First-principles data

At the DFT (PBEsol) level, Ti₂WAl₉ (Fmmm) shows a bulk modulus of 127 GPa.
At the EAM (force field) level, L12 Co₃Pt shows a bulk modulus of 193 GPa.
At the PET-OMAD-S+D3(BJ) (machine-learned potential) level, SnPbTi₂O₆ (I4mm) (remark: doubtful: it relaxed to a cell whose proportions differ from the given one's by over 8%) shows a bulk modulus of 108 GPa.
According to DFT (PBEsol), Sr2GeSiN4 (I-4) has a bulk modulus of 127 GPa.
According to MACE-MPA-0 (machine-learned potential), TiZn2Sb (I-4m2) has a bulk modulus of 103 GPa.
According to PET-MAD-S 1.6 (machine-learned potential), Pb₃Si₄Ge₇ (R3m) has a bulk modulus of 58 GPa.
At the SOGGA level, Mg₃BeSe₄ (P4̄3m) shows a bulk modulus of 55 GPa.
At the PET-OMAD-S (machine-learned potential) level, Al₂B₂P₃Sb (R3m) shows a bulk modulus of 97 GPa.
According to SevenNet-0+D3(BJ) (machine-learned potential), Pb3Zr2HfO9 (P3m1) has a bulk modulus of 127 GPa.
At the PET-OMat-S (machine-learned potential) level, Ga₅AlP₄Bi₂ (Pmm2) shows a bulk modulus of 57 GPa.
At the DFT (PBEsol) level, GeSi3 (P2/m) shows a bulk modulus of 88 GPa.
At the MACE-MPA-0 (machine-learned potential) level, Ti₅VAl₂C₄ (P3̄m1) shows a bulk modulus of 151 GPa.
According to DFT (PBEsol), Ti₄AlGeN₂ (P6̄m2) has a bulk modulus of 174 GPa.
According to DFT (PBEsol), Mo₅Ru₃ (P4/mmm) has a bulk modulus of 282 GPa.
According to DFT (PBEsol), Ca₃In₂Al (P4/mmm) has a bulk modulus of 39 GPa.
According to SevenNet-l3i5 (machine-learned potential), Y₂Mn₄SnSi₃ (Amm2) has a bulk modulus of 108 GPa.
According to PET-OMAD-S (machine-learned potential), marcasite-type NiAs₂ has a bulk modulus of 120 GPa.
At the PET-MAD-S 1.6+D3(BJ) (machine-learned potential) level, CsRb₃TeHI (Imm2) shows a bulk modulus of 13 GPa.
At the DFT (PBEsol) level, Ag₂PtCu₂Al₃ (Cmm2) shows a bulk modulus of 135 GPa.
At the hybrid DFT (HSE06) level, VCu₂ (Immm) shows a bulk modulus of 170 GPa.
At the DFT (PBEsol) level, BaScAl (P4/nmm) shows a bulk modulus of 30 GPa.
According to DFT (PBEsol), Hf₂NiSi₂ (Immm) has a bulk modulus of 175 GPa.
At the hybrid DFT (HSE06) level, Zr₂NiAl₈ (P4/mmm) shows a bulk modulus of 114 GPa.
According to MACE-MPA-0 (machine-learned potential), Ba3SnS4O (R3m) has a bulk modulus of 41 GPa.
According to DFT (PBEsol), stannite Cu₂CdSnSe₄ has a bulk modulus of 62 GPa.
According to DFT (PBEsol), Zn₃Al (I4/mmm) has a bulk modulus of 86 GPa.
According to DFT (PBEsol), Ba₂LuWO₆ (C2/m) has a bulk modulus of 160 GPa.
According to PET-OMat-S (machine-learned potential), ordered Co₄Si₀.₅Ge₀.₅ (P4/m) has a bulk modulus of 173 GPa.
At the DFT (PBEsol) level, Fe4As3PTe4 (P1) shows a bulk modulus of 133 GPa.
At the hybrid DFT (HSE06) level, ordered Ta₀.₅Nb₀.₅V₂ (F4̄3m) shows a bulk modulus of 216 GPa.
According to PET-OMat-S (machine-learned potential), MgLaPd₂Al (I4̄m2) has a bulk modulus of 80 GPa.
At the MACE-MPA-0 (machine-learned potential) level, W₄Rh (R3̄m) shows a bulk modulus of 261 GPa.